Computed values

Formula, Space group, Case, Method, Remark, Result
As2GaIn, -, "In PKA, CuAu-ordered zinc blende structure, bonded to 4 As, 144-atom cell at 0 K, kicked about 3° off [001], 50° from pointing at a bonded neighbour, on a line that passes 2.0 Å from the As atom 1.7 Å ahead, one trajectory after a recoil of 18.8 eV", HSE06 on r2SCAN geometries, not checked against measurements, "highest potential energy of any trajectory frame, referenced to the ideal crystal 14.29 eV"
GaSb, F-43m, "recoiling Sb atom, bonded to 4 Ga, 144-atom cell at 0 K, kicked about 3° off [110], 33° from pointing at a bonded neighbour, on a line that passes 0.2 Å from the Sb atom 4.3 Å ahead, one trajectory after a recoil of 15.7 eV", r2SCAN molecular dynamics, -, "PE at 864.79 fs, referenced to the perfect lattice 6.84 eV; PE at 1292.29 fs, referenced to the perfect lattice 6.49 eV"